First-principles data

hybrid DFT (HSE06) predicts that oxygen vacancy near the a-ZrO2/a-SiO2 interface (mixed Si/Zr coordination (1 Si, 2 Zr), 0.6 Å inside a-ZrO2 from interface 2) (remark: one site in one model; the glass itself may hold the carrier; includes a wider rearrangement of the stack; not converged with the cell's size; this method missed its lab check) has a transition level above valence band of amorphous SiO2 (-1/-2) of 5.42 eV and a transition level below conduction band of amorphous SiO2 (-1/-2) of 2.06 eV.